Task: estimate the PET-MAD-S 1.6 (machine-learned potential) result for hexagonal AsCTiW (P6₃mc).
Answer: isotropic shear modulus μ (Hill approximation) 110.8 GPa, VRH-averaged elastic modulus E 280.9 GPa, elastic constant C11 325.7 GPa, elastic constant C12 119.3 GPa, elastic constant C13 155.8 GPa and elastic constant C33 299.3 GPa

Task: estimate the PBEsol result for tetragonal AgAs₂In₃Se₂ (P4̄m2).
Answer: isotropic shear modulus μ (Hill approximation) 19.05 GPa, VRH-averaged elastic modulus E 51.19 GPa, elastic constant C11 87.18 GPa, elastic constant C12 31.41 GPa, elastic constant C13 46.16 GPa and elastic constant C33 70.15 GPa

Task: estimate the PET-OMat-S (machine-learned potential) result for NbSi2C3 (P3m1).
Answer: isotropic shear modulus μ (Hill approximation) 103.6 GPa, VRH-averaged elastic modulus E 263.6 GPa, elastic constant C11 372.3 GPa, elastic constant C12 101.3 GPa, elastic constant C13 92.37 GPa and elastic constant C33 417.1 GPa

Q: What does r2SCAN give for rock-salt ScN (Fm-3m)?
A: The isotropic shear modulus μ (Hill approximation) is 168.4 GPa, the VRH-averaged elastic modulus E is 400.0 GPa, the elastic constant C11 is 419.1 GPa, the elastic constant C12 is 110.1 GPa and the elastic constant C44 is 178.5 GPa.

Q: What does MACE-MPA-0 (machine-learned potential) give for TaNiCo4 (F-43m)?
A: The isotropic shear modulus μ (Hill approximation) is 93.69 GPa, the VRH-averaged elastic modulus E is 250.2 GPa, the elastic constant C11 is 370.1 GPa, the elastic constant C12 is 194.4 GPa, the elastic constant C44 is 97.81 GPa and the Poisson's ratio (Hill) is 0.335.

Q: What does PET-OMAD-S (machine-learned potential) give for rock-salt ScS (Fm-3m)?
A: The isotropic shear modulus μ (Hill approximation) is 58.34 GPa, the VRH-averaged elastic modulus E is 147.7 GPa, the elastic constant C11 is 267.6 GPa, the elastic constant C12 is 23.76 GPa, the elastic constant C44 is 33.85 GPa and the Poisson's ratio (Hill) is 0.266.

Task: estimate the PET-MAD-S 1.6 (machine-learned potential) result for monoclinic Ag₃Al₅ (P2/m).
Answer: isotropic shear modulus μ (Hill approximation) 32.09 GPa, VRH-averaged elastic modulus E 86.58 GPa, Poisson's ratio (Hill) 0.349, isotropic aggregate VP 4.873 km/s, isotropic aggregate VS 2.347 km/s and ΘD (elastic) 309.6 K

Q: What does SevenNet-0 (machine-learned potential) give for rhombohedral BiLiSn (R3̄m)?
A: The isotropic shear modulus μ (Hill approximation) is 8.56 GPa, the VRH-averaged elastic modulus E is 23.56 GPa, the elastic constant C11 is 43.32 GPa, the elastic constant C12 is 26.56 GPa, the elastic constant C13 is 26.42 GPa and the elastic constant C33 is 39.53 GPa.

Task: estimate the PET-OMat-S (machine-learned potential) result for hexagonal GaMgZn (P6₃/mmc).
Answer: isotropic shear modulus μ (Hill approximation) 13.74 GPa, VRH-averaged elastic modulus E 37.68 GPa, elastic constant C11 88.13 GPa, elastic constant C12 48.78 GPa, elastic constant C13 37.43 GPa and elastic constant C33 47.33 GPa

Q: What does SevenNet-l3i5 (machine-learned potential) give for Cu2MgGeS2Te2 (Fmm2)?
A: The isotropic shear modulus μ (Hill approximation) is 16.82 GPa, the VRH-averaged elastic modulus E is 45.97 GPa, the Poisson's ratio (Hill) is 0.367, the isotropic aggregate VP is 4.134 km/s, the isotropic aggregate VS is 1.896 km/s and the ΘD (elastic) is 220.2 K.

Q: What does PBEsol give for monoclinic MgPZn (C2/m)?
A: The isotropic shear modulus μ (Hill approximation) is 26.02 GPa, the VRH-averaged elastic modulus E is 68.90 GPa, the Poisson's ratio (Hill) is 0.324, the isotropic aggregate VP is 5.205 km/s, the isotropic aggregate VS is 2.656 km/s and the ΘD (elastic) is 337.4 K.

Q: What does PBEsol give for GdY3O4F4 (Cm)?
A: The isotropic shear modulus μ (Hill approximation) is 65.82 GPa, the VRH-averaged elastic modulus E is 171.0 GPa, the max. Γ phonon freq. (computed cell) is 558.3 cm-1, the largest local magnetic moment (spin contribution) is 6.858 Bohr magnetons, the mixing enthalpy with respect to R3̄m GdOF and R3̄m YOF is 1.088 meV atom⁻¹ and the Poisson's ratio (Hill) is 0.299.

Q: What does MACE-MPA-0 (machine-learned potential) give for cubic MoTa₂V (Fm3̄m)?
A: The isotropic shear modulus μ (Hill approximation) is 52.46 GPa, the VRH-averaged elastic modulus E is 145.9 GPa, the elastic constant C11 is 354.7 GPa, the elastic constant C12 is 154.5 GPa, the elastic constant C44 is 33.00 GPa and the Poisson's ratio (Hill) is 0.390.

Q: What does PET-OMAD-S (machine-learned potential) give for Ga4In2N2SbAs3 (P1)?
A: The isotropic shear modulus μ (Hill approximation) is 39.11 GPa, the VRH-averaged elastic modulus E is 100.1 GPa, the max. Γ phonon freq. (computed cell) is 583.8 cm-1, the mixing enthalpy with respect to Imm2 Ga₂InNSb₂ and Imm2 Ga₂InNAs₂ is 10.72 meV atom⁻¹, the Poisson's ratio (Hill) is 0.280 and the isotropic aggregate VP is 4.647 km/s.

Q: What does SevenNet-0 (machine-learned potential) give for cubic Co₄MnSc (F4̄3m)?
A: The isotropic shear modulus μ (Hill approximation) is 43.84 GPa, the VRH-averaged elastic modulus E is 119.9 GPa, the elastic constant C11 is 190.0 GPa, the elastic constant C12 is 131.1 GPa, the elastic constant C44 is 57.22 GPa and the Poisson's ratio (Hill) is 0.367.

Q: What does PET-OMat-S (machine-learned potential) give for GaAlNAs (Cc)?
A: The isotropic shear modulus μ (Hill approximation) is 62.69 GPa, the VRH-averaged elastic modulus E is 156.3 GPa, the Poisson's ratio (Hill) is 0.247, the Vickers hardness (empirical model) is 9.466 GPa, the isotropic aggregate VP is 6.279 km/s and the isotropic aggregate VS is 3.640 km/s.

Q: What does PET-OMAD-S (machine-learned potential) give for Sn3Pb (Pm-3m)?
A: The isotropic shear modulus μ (Hill approximation) is 5.43 GPa, the VRH-averaged elastic modulus E is 15.72 GPa, the max. Γ phonon freq. (computed cell) is 88.99 cm-1, the enthalpy of mixing ΔH_mix with respect to pure Fm3̄m lead and Fm3̄m tin is 4.834 meV atom⁻¹ and the Poisson's ratio (Hill) is 0.448.

Task: estimate the PBEsol result for BaSrZn2SiAl (P3m1).
Answer: isotropic shear modulus μ (Hill approximation) 21.54 GPa, VRH-averaged elastic modulus E 55.56 GPa, elastic constant C11 77.06 GPa, elastic constant C12 40.68 GPa, elastic constant C13 27.52 GPa and elastic constant C33 58.37 GPa

Q: What does PET-OMat-S (machine-learned potential) give for triclinic Ga₄S₃Se₂Te (P1)?
A: The isotropic shear modulus μ (Hill approximation) is 18.09 GPa, the VRH-averaged elastic modulus E is 43.70 GPa, the max. Γ phonon freq. (computed cell) is 305.1 cm-1, the mixing enthalpy with respect to Imm2 Ga₂SeTe₂ and Imm2 Ga₂SeS₂ is 20.71 meV atom⁻¹, the Poisson's ratio (Hill) is 0.208 and the isotropic aggregate VP is 3.395 km/s.

Task: estimate the rVV10 result for triclinic Be₄Br₆ClI (P1).
Answer: isotropic shear modulus μ (Hill approximation) 6.91 GPa, VRH-averaged elastic modulus E 17.49 GPa, max. Γ phonon freq. (computed cell) 584.2 cm-1, mixing enthalpy with respect to Cm Be₂Br₃I and Cm Be₂Br₃Cl 3.025 meV atom⁻¹ and Poisson's ratio (Hill) 0.266

Q: What does PET-OMat-S (machine-learned potential) give for IrAuCu2 (R3m)?
A: The isotropic shear modulus μ (Hill approximation) is 61.72 GPa, the VRH-averaged elastic modulus E is 166.4 GPa, the elastic constant C11 is 310.8 GPa, the elastic constant C12 is 156.8 GPa, the elastic constant C13 is 116.5 GPa and the elastic constant C33 is 256.3 GPa.

Task: estimate the PET-OMAD-S (machine-learned potential) result for trigonal CGeSi₄ (P3m1).
Answer: isotropic shear modulus μ (Hill approximation) 55.03 GPa, VRH-averaged elastic modulus E 139.7 GPa, elastic constant C11 164.6 GPa, elastic constant C12 56.01 GPa, elastic constant C13 61.26 GPa and elastic constant C33 233.5 GPa

Task: estimate the PET-MAD-S 1.6 (machine-learned potential) result for hexagonal Ge₂Mo₃SiTi₃ (P6̄2m).
Answer: isotropic shear modulus μ (Hill approximation) 76.97 GPa, VRH-averaged elastic modulus E 200.2 GPa, elastic constant C11 281.2 GPa, elastic constant C12 132.7 GPa, elastic constant C13 116.6 GPa and elastic constant C33 226.2 GPa

Task: estimate the PBEsol result for monoclinic AlB₃Ga₂N₂P₄ (Cm).
Answer: isotropic shear modulus μ (Hill approximation) 93.16 GPa, VRH-averaged elastic modulus E 228.8 GPa, Poisson's ratio (Hill) 0.228, isotropic aggregate VP 8.431 km/s, isotropic aggregate VS 5.006 km/s and ΘD (elastic) 700.9 K

Q: What does PBEsol give for monoclinic B₂Ba₂CaSe₆ (C2/m)?
A: The isotropic shear modulus μ (Hill approximation) is 13.28 GPa, the VRH-averaged elastic modulus E is 35.51 GPa, the max. Γ phonon freq. (computed cell) is 736.1 cm-1, the Poisson's ratio (Hill) is 0.337, the isotropic aggregate VP is 3.422 km/s and the isotropic aggregate VS is 1.698 km/s.

Task: estimate the SevenNet-0 (machine-learned potential) result for tetragonal La₄P₃Se (I4/mmm).
Answer: isotropic shear modulus μ (Hill approximation) 30.97 GPa, VRH-averaged elastic modulus E 80.93 GPa, elastic constant C11 136.1 GPa, elastic constant C12 35.13 GPa, elastic constant C13 36.20 GPa and elastic constant C33 140.4 GPa

Task: estimate the PET-OMAD-S (machine-learned potential) result for CdSc4P4S (R3m).
Answer: isotropic shear modulus μ (Hill approximation) 6.75 GPa, VRH-averaged elastic modulus E 19.64 GPa, elastic constant C11 80.47 GPa, elastic constant C12 65.33 GPa, elastic constant C13 64.73 GPa and elastic constant C33 84.91 GPa

Task: estimate the PET-OMat-S (machine-learned potential) result for rhombohedral Ge₇SSe₅Te (R3m).
Answer: isotropic shear modulus μ (Hill approximation) 20.04 GPa, VRH-averaged elastic modulus E 50.36 GPa, elastic constant C11 78.73 GPa, elastic constant C12 22.93 GPa, elastic constant C13 25.40 GPa and elastic constant C33 33.11 GPa

Task: estimate the PET-OMat-S (machine-learned potential) result for cubic CoGaHfRu (F4̄3m).
Answer: isotropic shear modulus μ (Hill approximation) 86.09 GPa, VRH-averaged elastic modulus E 223.8 GPa, elastic constant C11 295.2 GPa, elastic constant C12 131.6 GPa, elastic constant C44 89.09 GPa and Poisson's ratio (Hill) 0.300

Task: estimate the PBEsol result for monoclinic BeCuGaSe₃ (Cm).
Answer: isotropic shear modulus μ (Hill approximation) 36.11 GPa, VRH-averaged elastic modulus E 93.01 GPa, Poisson's ratio (Hill) 0.288, isotropic aggregate VP 4.792 km/s and isotropic aggregate VS 2.615 km/s

Q: What does PET-OMat-S+D3(BJ) (machine-learned potential) give for InGaAl2Sb4 (P-42m)?
A: The isotropic shear modulus μ (Hill approximation) is 24.68 GPa, the VRH-averaged elastic modulus E is 63.28 GPa, the elastic constant C11 is 69.98 GPa, the elastic constant C12 is 37.60 GPa, the elastic constant C13 is 37.67 GPa and the elastic constant C33 is 69.77 GPa.

Task: estimate the PBEsol result for Ga2In2AlN5 (R-3m).
Answer: isotropic shear modulus μ (Hill approximation) 117.3 GPa, VRH-averaged elastic modulus E 296.8 GPa, elastic constant C11 390.9 GPa, elastic constant C12 141.6 GPa and elastic constant C13 93.83 GPa